Simulation summary

C14H6Br2O2 (P-1), pressurized to 6 GPa | r2SCANh | theoretical band gap 1.64 eV
InCuSb (I4mm) | r2SCAN+SOC | density of states N(E) averaged over approximately EF ± 0.2 eV 0.375 states/eV per atom | mean Fermi velocity ⟨vF⟩ 9.687 10⁵ m/s
C6H2F4O2 (P21/c), +2% (010) biaxial strain | DFT-LDA | effective mass of electrons 0.74 m_e
C8H8N2O2 (C2/c), pressurized to 3 GPa | HSE06+D3(BJ) | lowest q = 0 optical phonon frequency ν_opt (minus sign if imaginary) 88.42 cm-1
Nb3V3Ge2Si (P-62m), ferromagnetic | AM05 | density of states N(E) averaged over approximately EF ± 0.4 eV 0.819 states/eV per atom | degree of spin polarisation around EF -11.23 % | largest local spin magnetic moment μ_spin 0.870 μ_B
SrGaTaO5 (C2/c), +1.5% uniaxial strain along [010] | mBJ | theoretical band gap 5.05 eV
Li3Pt4Mn (Pmmm) | MACE-MPA-0 (machine-learned potential) | Hill shear modulus 47.61 GPa | Young's modulus (Voigt–Reuss–Hill average) 124.1 GPa | ν_VRH 0.303 | isotropic aggregate VP 3.632 km/s | transverse elastic wave velocity in the polycrystal 1.931 km/s | θD from the mean sound velocity 267.1 K
SrCsCO3F (P-6m2), -3% (11-20) biaxial strain | DFT (PBEsol) (remark: doubtful) | reciprocal of the direction-averaged inverse hole effective mass 1.993 m_e
Nb4GaC2P (P-6m2), at 3 GPa | r2SCAN meta-GGA | R(589 nm) 48.24 % | refractive index at a wavelength of 589 nm 3.642 | extinction coefficient κ (λ = 589 nm) 2.568 | refractive index at a wavelength of 193 nm 2.314 | extinction coefficient κ (λ = 193 nm) 2.323
B2 SnTe, pressurized to 2 GPa | r2SCAN meta-GGA | lattice constant a 3.829 Å | D_calc 7.285 g cm⁻³ | average nearest-neighbour interatomic distance 3.316 Å | min. Te–1NN distance 3.316 Å | maximum first-shell Te–neighbour separation r_max 3.316 Å | change in cell volume -4.094 %; vs measured: SnTe (cubic, Fm-3m) at ambient pressure: density 6.5 g/cm³ (298 K)
TaSi3C2Ge2 (P-4m2) | HSE06 hybrid DFT (remark: doubtful: it includes the strain energy of another functional's geometry) | formation energy per atom 0.18 eV/atom
Al6In2AsPSb6 (Cm), -1.5% (001) biaxial strain | r2SCAN meta-GGA | volume per atom 28.1 Å³/atom